{"compound": "ordered MgHf0.5Ti0.5O3", "space_group": "R3", "method": "DFT-PBEsol", "ΔHf [eV/atom]": -3.11}
{"compound": "Ta2WMoN4", "space_group": "P3m1", "method": "DFT-HSE06", "remark": "doubtful: it includes the strain energy of another functional's geometry", "ΔHf [eV/atom]": -0.66}
{"compound": "Ba5Sb2OTe", "space_group": "P4/mmm", "method": "DFT-r2SCAN", "ΔHf [eV/atom]": -1.83}
{"compound": "LiAgGa2Te4", "space_group": "I-4", "method": "MACE-MPA-0 (machine-learned potential)", "ΔHf [eV/atom]": -0.48}